Q: What does r²SCAN give for Sc₁₃Al₂ (P1̄)?
A: The bare plasma frequency ωpl is 0.97 eV, the root-mean-square Fermi velocity is 0.96 ×10⁵ m/s, the product of resistivity and mean free path is 55.0 ×10⁻¹⁶ Ω m², the minimum plasma frequency is 0.85 eV, the max. plasma freq. is 1.13 eV and the ρλ product along the best axis is 44.1 ×10⁻¹⁶ Ω m².

Q: What does r²SCAN give for HfCo5Al4 (P4/mmm)?
A: The bare plasma frequency ωpl is 3.13 eV, the root-mean-square Fermi velocity is 4.32 ×10⁵ m/s, the product of resistivity and mean free path is 23.9 ×10⁻¹⁶ Ω m², the minimum plasma frequency is 2.87 eV, the max. plasma freq. is 3.25 eV and the ρλ product along the best axis is 21.8 ×10⁻¹⁶ Ω m².

Task: estimate the r²SCAN result for Ir3Ge7-type Mo₃Sb₇.
Answer: bare plasma frequency ωpl 2.33 eV, root-mean-square Fermi velocity 2.33 ×10⁵ m/s and product of resistivity and mean free path 22.9 ×10⁻¹⁶ Ω m²

Q: What does r²SCAN give for Y₃RuIr₂In₂Sn (Amm2)?
A: The bare plasma frequency ωpl is 2.72 eV, the root-mean-square Fermi velocity is 2.97 ×10⁵ m/s, the product of resistivity and mean free path is 21.3 ×10⁻¹⁶ Ω m², the minimum plasma frequency is 2.28 eV, the max. plasma freq. is 3.28 eV and the ρλ product along the best axis is 14.0 ×10⁻¹⁶ Ω m².